{"formula": "orthorhombic Zr3Ru2WSi3", "sg": "Amm2, No. 38", "xc": "DFT (LDA)", "remark": "doubtful: it includes the strain energy of another functional's geometry", "formation energy referenced to the P-62m phases of ZrRuSi and ZrWSi [meV per atom]": -36.83}
{"formula": "orthorhombic Cd3Se2S (100)", "sg": "Imm2, No. 44", "case": "8.6 Å film", "xc": "Stillinger-Weber (force field)", "specific surface energy [J/m^2]": 0.82}
{"formula": "triclinic Ga6P3Sb2As", "sg": "P1, No. 1", "xc": "DFT-r2SCAN", "a-axis length [Å]": 5.705, "b-axis length [Å]": 7.005, "lattice parameter c [Å]": 8.084}
{"formula": "GeSe", "case": "atomically thin sheet", "xc": "DFT-PBE", "E_vac − E_CBM [eV]": 3.38}
{"formula": "monoclinic Al6SbAs4P", "sg": "Cm, No. 8", "xc": "DFT-r2SCAN", "isotropic shear modulus μ (Hill approximation) [GPa]": 42.39, "Hill-averaged Young's modulus [GPa]": 106.7, "frequency of the highest optical mode at Γ in the computed cell [cm-1]": 404.0, "ν_VRH": 0.259, "empirical Vickers hardness estimate [GPa]": 6.401, "v_L (polycrystal) [km s⁻¹]": 5.996}
{"formula": "Ba2AlTaO6", "sg": "Fm-3m", "case": "neutral Ba vacancy, 40-atom cell, from the pure elements", "xc": "DFT-PBEsol", "remark": "doubtful", "defect formation enthalpy ΔH_f [eV]": 8.93}
{"formula": "MoP", "sg": "P-6m2", "case": "(11-20) surface, 6.5 Å film", "xc": "DFT-PBE", "DOS within ~0.2 eV of E_F [states/eV per atom]": 0.769}
{"formula": "cubic Ge3N4", "sg": "I-43d, No. 220", "xc": "DFT-r2SCAN", "theoretical largest energy gap near the Fermi level [eV]": 2.092, "theoretical HOMO-LUMO energy gap ΔE_HL [eV]": 2.092}
{"formula": "trigonal Ga2AlAs3 (11-20)", "sg": "P3m1, No. 156", "case": "4.0 Å film", "xc": "PBE+D3", "E_vac − E_CBM [eV]": 3.71}
{"formula": "rhombohedral TiBiScRuO6", "sg": "R3, No. 146", "xc": "DFT-PBEsol", "atomic volume [Å³/atom]": 12.0}
{"formula": "trigonal MgCdZnO3 (11-20)", "sg": "P3m1, No. 156", "case": "8.4 Å film", "xc": "HSE06@PBE", "theoretical E_g [eV]": 2.57}
{"formula": "monoclinic W2MoGe2Si4", "sg": "Cm, No. 8", "xc": "r2SCAN+SOC", "DOS within ~0.4 eV of E_F [states/eV per atom]": 0.135}